First-principles data

r2SCAN+rVV10 predicts that Mo₃S₄Te₂ (space group No. 8) has a cell volume per atom of 20.5 Å^3/atom.
GGA-PBEsol predicts that Ca3Mg4 (space group P63/m) has a cell volume per atom of 29.6 Å^3/atom.
r2SCAN meta-GGA predicts that Sc4RhPt2Zn (space group R-3m) has a cell volume per atom of 17.5 Å^3/atom.
PET-MAD-S 1.6+D3(BJ) (machine-learned potential) gives 1T-hafnium(IV) selenide (space group No. 164) a cell volume per atom of 25.1 Å^3/atom.